Simulation summary

TiCu$_{2}$ (space group No. 191), (10-10) slab, 14.5 Å film
functional: EAM (force field)
surface energy: 1.65 J/m2

CsHgBrI2 (space group P21/m), (010) surface, 13.4 Å film
functional: LDA
remark: doubtful: it includes the strain energy of another functional's geometry
surface energy: 0.10 J/m2

TiNbCN (space group No. 109), (110) slab, 7.7 Å film
functional: r2SCAN
surface energy: 3.15 J/m2

Y$_{5}$PtZn$_{4}$ (space group No. 123), (110) slab, 7.5 Å film
functional: r2SCAN+SOC
remark: doubtful: it includes the strain energy of another functional's geometry
surface energy: 1.18 J/m2

Ca$_{3}$Ag$_{2}$ (space group No. 127), (101) slab, 11.4 Å film
functional: PET-OMat-S (machine-learned potential)
surface energy: 0.58 J/m2

Sc4CS3 (space group I4/mmm), (100) surface, 5.0 Å film
functional: HISS
remark: doubtful: it includes the strain energy of another functional's geometry
surface energy: 0.67 J/m2

Mg$_{5}$TiIr$_{6}$ (space group No. 71), (001) slab, 6.5 Å film
functional: HISS
remark: doubtful: it includes the strain energy of another functional's geometry
surface energy: 2.04 J/m2

ordered Mg$_{0.5}$Cd$_{0.5}$Te (space group No. 160), (11-20) slab, 11.4 Å film
functional: mBEEF
remark: doubtful: it includes the strain energy of another functional's geometry
surface energy: 0.30 J/m2

Ag$_{3}$CuAl$_{2}$ (space group No. 99), (110) slab, 10.7 Å film
functional: r2SCAN
surface energy: 1.08 J/m2

CrMnAl$_{2}$ (space group No. 99), (110) slab, 6.1 Å film
functional: HSE06
remark: doubtful: it includes the strain energy of another functional's geometry
surface energy: 1.92 J/m2

HoTl$_{3}$ (space group No. 221), (111) slab, 5.4 Å film
functional: r2SCAN
remark: doubtful: it includes the strain energy of another functional's geometry
surface energy: 0.51 J/m2

ZrRhGa (space group No. 189), (10-10) slab, 18.7 Å film
functional: HSE12s
remark: doubtful: it includes the strain energy of another functional's geometry
surface energy: 2.13 J/m2

Co$_{2}$NiCu$_{2}$ (space group No. 107), (110) slab, 5.2 Å film
functional: HISS
remark: doubtful: it includes the strain energy of another functional's geometry
surface energy: 1.16 J/m2

SrAuBi (space group No. 187), (11-20) slab, 9.5 Å film
functional: PET-OMat-S (machine-learned potential)
surface energy: 0.49 J/m2

PdPtGe (space group P4/nmm), (100) surface, 9.6 Å film
functional: HSE06
remark: doubtful: it includes the strain energy of another functional's geometry
surface energy: 1.38 J/m2

SrLaAgSTe2 (space group Cmcm), (010) surface, 21.6 Å film
functional: PBEsol
surface energy: 0.58 J/m2

hcp Sn, (0001) slab, 10.6 Å film
functional: PBEsol
surface energy: 0.44 J/m2
observed: Sn (phase not stated): mean surface energy 0.685 J/m² (at high temperature, zero creep)

Zr$_{3}$Au$_{2}$Zn$_{4}$ (space group No. 12), (001) slab, 7.0 Å film
functional: optB88-vdW
remark: doubtful: it includes the strain energy of another functional's geometry
surface energy: 1.65 J/m2

Au$_{3}$Cu$_{2}$ (space group No. 139), (110) slab, 6.0 Å film
functional: HSE06
remark: doubtful: it includes the strain energy of another functional's geometry
surface energy: 1.12 J/m2
observed: Cu0.4Au0.6 (alloy): mean surface energy 0.91 J/m² (1123 K)

ordered Mg$_{0.5}$Cd$_{0.25}$Zn$_{0.25}$O (space group No. 156), (11-20) slab, 8.3 Å film
functional: r2SCAN
surface energy: 1.15 J/m2

Ba$_{3}$Pd$_{2}$Ga$_{2}$ (space group No. 71), (100) slab, 8.7 Å film
functional: HSE06
remark: doubtful: it includes the strain energy of another functional's geometry
surface energy: 0.56 J/m2

Co$_{3}$Cu$_{2}$Al$_{2}$ (space group No. 160), (11-20) slab, 5.2 Å film
functional: MACE-MPA-0 (machine-learned potential)
surface energy: 1.52 J/m2

LaSeO$_{3}$F (space group No. 11), (001) slab, 13.4 Å film
functional: PBEsol
surface energy: 0.53 J/m2

KZn4P3 (space group R-3m), (11-20) face, 4.0 Å thick film
functional: r2SCAN+rVV10
surface energy: 0.63 J/m2

RuIrNi$_{2}$Al$_{4}$ (space group No. 166), (11-20) slab, 10.4 Å film
functional: r2SCAN+rVV10
remark: doubtful: it includes the strain energy of another functional's geometry
surface energy: 2.08 J/m2

RbTlAu2I4 (space group I222), (001) surface, 13.0 Å film
functional: HSE06
surface energy: 0.05 J/m2

La$_{5}$CS$_{4}$ (space group No. 87), (110) slab, 12.9 Å film
functional: HSE06
remark: doubtful: it includes the strain energy of another functional's geometry
surface energy: 0.77 J/m2

IrF$_{3}$ (space group No. 167), (10-10) slab, 7.1 Å film
functional: PBEsol
surface energy: 1.45 J/m2

CaLa$_{2}$P (space group No. 166), (11-20) slab, 4.0 Å film
functional: r2SCAN+SOC
surface energy: 0.80 J/m2

Fe$_{2}$CoPtB$_{2}$ (space group No. 42), (110) slab, 3.7 Å film
functional: HISS
remark: doubtful: it includes the strain energy of another functional's geometry
surface energy: 1.66 J/m2

BaCaSn (space group No. 62), (001) slab, 19.1 Å film
functional: HSE03
remark: doubtful: it includes the strain energy of another functional's geometry
surface energy: 0.56 J/m2

Cu$_{3}$In (space group No. 139), (100) slab, 7.6 Å film
functional: PBEsol
surface energy: 1.40 J/m2